ZrSi₂/SiGe(110) interface / r²SCAN / interface energy per unit area: 1.15 J/m²
IrSn₂/AlGaAs₂(001) interface / r²SCAN / interface energy per unit area: 1.89 J/m²
NbCr2 on AlGaAs2(001) / r²SCAN / interface energy per unit area: 0.83 J/m²
VPt/β-Ga₂O₃(100) interface / r²SCAN / interface energy per unit area: 0.50 J/m²
V₃Si/Si(110) interface, with Sr segregation / r²SCAN / interface energy per unit area: 0.65 J/m²
Hf/GaAs(001) interface / r²SCAN / interface energy per unit area: -0.65 J/m²
Cd/N-terminated diamond(001) interface / r²SCAN / interface energy per unit area: 3.72 J/m²
ZrB2 on GaN(10-10) / r²SCAN / interface energy per unit area: 1.62 J/m²
ZrGa₂/InGaAs₂(001) interface / r²SCAN / interface energy per unit area: 0.60 J/m²
ZrSi/Si(110) interface / r²SCAN / interface energy per unit area: 1.37 J/m²
Gd3Si5 on Si(001), with segregated N / r²SCAN / interface energy per unit area: 0.66 J/m²
NbO/CdZnTe₂(110) interface / r²SCAN / interface energy per unit area: -0.13 J/m²
ScIn₃/AlN(0001) interface / r²SCAN / interface energy per unit area: 1.54 J/m²
TaSn₂/GaAs(001) interface / r²SCAN / interface energy per unit area: 0.84 J/m²
TaS₂/Si(001) interface / r²SCAN / interface energy per unit area: 0.49 J/m²
Ga/AlN(101̄0) interface / r²SCAN / interface energy per unit area: 1.80 J/m²